DFT results

Task: estimate the scalar-relativistic CCSD(T) result for the Li + Bi system (two neutral atoms in free space) (state: lowest found, energy reference: free atoms) (remark: not checked against measurements; lacks spin-orbit coupling, which matters here).
Answer: pair interaction energy at an interatomic distance of 0.7 Å 163.6 eV, pair interaction energy at an interatomic distance of 0.8 Å 103.2 eV, pair interaction energy at an interatomic distance of 0.9 Å 66.03 eV, pair interaction energy at an interatomic distance of 1 Å 43.11 eV, pair interaction energy at an interatomic distance of 1.1 Å 28.76 eV and pair interaction energy at an interatomic distance of 1.2 Å 19.57 eV

Task: estimate the r2SCAN result for an unsupported (100) film with a thickness of 3.08 nm, made of cubic silver (Fm-3m, No. 225) (15 ML, T = 300 K, I ∥ [011], atomic-sphere projection).
Answer: surface-state fraction GSS/G of the ballistic conductance (states over 75% localised within 5 Å of the surface) 0.0 %

Task: estimate the ωB97M-V//ωB97X-D3(BJ) result for the gas-phase dissociation C3F8⁻ (much stretched) → i-C3F7⁻ + F (parent molecule: octafluoropropane) (remark: not checked against measurements; the ion is at best metastable).
Answer: E_diss at 0 K 2.29 eV

Q: What does RPBE on rescaled r2SCAN geometries give for a free-standing [100] nanowire (d = 0.46 nm) of cubic scandium trialuminide (Pm-3m, No. 221) (periodic Al3Sc cell of 4 atoms, current parallel to the wire, at 300 K) (remark: not checked against measurements)?
A: The ballistic electrical conductance for a chemical potential shift of -0.2 eV is 2.08 G₀, the ballistic electrical conductance for a chemical potential shift of -0.1 eV is 2.02 G₀, the ballistic electrical conductance for a chemical potential shift of +0.1 eV is 2.11 G₀ and the ballistic electrical conductance for a chemical potential shift of +0.2 eV is 1.23 G₀.